Calculated properties

1. Ti3TaRh4 (space group Pmma): r2SCAN principal EFG component V_zz at the Ta site -2.39 ×10²¹ V/m², electric field gradient asymmetry η at the tantalum nucleus 0.59, magnitude of e²qQ/h at the Ta site 183 MHz, max. NQR freq. (Ta) 37.8 MHz
2. PbTaNbO6 (space group P-31c): r2SCAN energy spacing of the two uppermost valence bands 1.07 eV
3. Cs2LiPuAt6 (space group Fm-3m): r²SCAN+rVV10 average QTAIM atomic volume of Cs 44.7 Å^3, average QTAIM atomic volume of Li 4.2 Å^3, average QTAIM atomic volume of Pu 23.3 Å^3, average QTAIM atomic volume of At 57.9 Å^3
4. Ba3CaSn3 (space group Cmcm): r2SCAN plasma energy ħω_p 0.79 eV, Fermi velocity v_F (rms) 2.94 ×10⁵ m/s, ρλ 244 ×10⁻¹⁶ Ω m², plasma frequency along the direction where it is lowest 0.54 eV, maximum plasma frequency 1.08 eV, electrical resistivity times electron mean free path (ρ·λ) for transport along the best axis 134 ×10⁻¹⁶ Ω m²
5. LiPb2Br6 (space group Pnnm): r²SCAN+rVV10 ε_2^inter(3 eV) 0.85, ε_2^inter(5 eV) 5.6
6. LaAu6Zn6 (space group Immm): r2SCAN number of electrons in occupied 3d states per Zn atom 10, Zn 3d-band center vs. E_F (occupied states) -7.79 eV
7. Sr4CoRuO8 (space group Cmmm): r²SCAN+U asymptotic Curie temperature 156 K
8. tetragonal strontium titanate (space group I4/mcm): r2SCAN hole effective mass m_h* in the (001) plane 2.4 m₀, c-axis hole effective mass 1.2 m₀
9. Rb3NpPu2S6 (space group C2/m): r²SCAN+rVV10 E_above_hull 0.0 meV/atom, atomisation energy per atom 4.72 eV per atom, ρ 5.71 g/cm3, SOC-corrected formation energy -1.921 eV per atom
10. KCa2Br5 (space group Immm): r²SCAN+rVV10 shifted to the HSE06 gap refractive index in the long-wavelength limit 1.80, ion-clamped dielectric constant 3.24, refractive index n (λ = 589 nm) 1.84, long-wavelength birefringence 0.032, birefringence at 589 nm 0.036, constringence 33
11. Mg8Pd2Sn3 (space group Cmmm): r2SCAN partial DOS of Pd 4d states at E_F per eV and Pd atom 0.060, partial DOS of Sn 5s states at E_F per eV and Sn atom 0.049, partial DOS of Sn 5p states at E_F per eV and Sn atom 0.48
12. La2Fe2B2C (space group C2/m): r2SCAN net magnetization 0.0 μB per atom
13. Zr2W4Zn3C3 (space group C2/c): r2SCAN ΔE_f -0.3 eV per atom
14. CuHgSBr (space group Pmma): r²SCAN+rVV10 ΔE_f -0.4 eV per atom
15. SrV2F6 (space group P-31m): GW (G0W0 from r²SCAN) theoretical band-gap energy 4.7 eV
16. C13H10N2O8 (space group P-1): r²SCAN+rVV10 electron effective mass along the b axis 2.5 m₀, m_e* at 20° from a 38 m₀
17. YZr3Rh4 (space group R-3m): r2SCAN number of electrons in occupied 4d states per Y atom 2.0, Y 4d-band center vs. E_F (occupied states) -2.07 eV, number of electrons in occupied 4d states per Zr atom 2.9, Zr 4d-band center vs. E_F (occupied states) -2.87 eV, number of electrons in occupied 4d states per Rh atom 8.3, Rh 4d-band center vs. E_F (occupied states) -2.91 eV
18. Co5RhO8 (space group R-3m): r²SCAN+U number of electrons in occupied 3d states per Co atom 7.2, band center ε_3d − E_VBM of occupied Co states -2.97 eV, number of electrons in occupied 4d states per Rh atom 7.3, band center ε_4d − E_VBM of occupied Rh states -2.02 eV, number of electrons in occupied 2p states per O atom 5.0, band center ε_2p − E_VBM of occupied O states -4.45 eV
19. Na2AgScCl6 (space group R3): r²SCAN+rVV10 volume 24 Å³ per atom
20. ordered Hf1.5Zr0.5Rh (space group P4/mmm): r2SCAN average Hf Bader charge 0.97 e, average Zr Bader charge 0.44 e, average Rh Bader charge -1.67 e
21. CaMgAg4 (space group P6/mmm): r2SCAN bulk resistivity times mean free path along the axis where the product is largest 17.6 ×10⁻¹⁶ Ω m²
22. Ca10(PO4)6Se (space group P-3): r2SCAN ratio of bulk modulus to shear modulus 1.96, P-wave velocity V_P 6.76 km s⁻¹, transverse wave speed c_T 3.72 km s⁻¹, mean acoustic wave velocity 4.15 km s⁻¹, Θ_D 525 K, κ_ph,min 1.4 W m⁻¹ K⁻¹
23. K2Sr2NpO6 (space group C2/m): HSE06 theoretical E_g^dir 4.36 eV
24. BaNiIn (space group P21/m): r²SCAN+rVV10 spectral reflectance R(λ) at 450 nm 44 %, spectral reflectance R(λ) at 550 nm 52 %, spectral reflectance R(λ) at 633 nm 50 %, spectral reflectance R(λ) at 650 nm 50 %
25. BaRhSn5 (space group P4/mmm): r2SCAN Rh–Sn nearest-neighbor distance 2.82 angstrom, Ba–Sn nearest-neighbor distance 3.39 angstrom
26. Al4V2O9 (space group P-3c1): r²SCAN+U conduction-band effective mass 5.90 m₀
27. AgTeOF3 (space group P42/n): HSE06 theoretical E_g^dir 4.56 eV, theoretical band gap with SOC 4.48 eV, theoretical minimum vertical band gap in the presence of SOC 4.48 eV
28. LaInCl4 (space group Pnma): r²SCAN+rVV10 magnitude of e²qQ/h at the In site 25.4 MHz, max. NQR freq. (In) 3.99 MHz
29. Y3RhSi2 (space group Pnma): r2SCAN average Y Bader charge 1.60 e, average Rh Bader charge -1.60 e, average Si Bader charge -1.61 e
30. CaAl12O19 (space group P63/mmc): r2SCAN hole effective mass m_h* in the (001) plane 1.2 m₀
31. Nb12RuIn3 (space group Pmmm): r2SCAN average Nb Bader charge 0.34 e, average Ru Bader charge -1.63 e, average In Bader charge -0.83 e
32. Sr3ZnCoO6 (space group C2/c): r²SCAN+U shifted to the HSE06 gap refractive index at 589 nm at 26° to the c axis 2.17, RI at 589 nm (along b) 2.20, RI at 589 nm (vibration direction 30° from a) 2.31